formula  method  d(Fe-P) to the leaving ligand in the reactant [angstrom]  total Wiberg-Mayer bond order to the leaving ligand  relaxed force constant of the bond that breaks [N/m]  Σq_Bader over the atoms of the leaving ligand, reactant state [e]  electronic dissociation energy to frozen fragments [kJ/mol]
the gas-phase reaction Fe(CO)4(PF3) → Fe(CO)4 + PF3  PBE0-D3(BJ)  2.080  0.61  233  0.02  238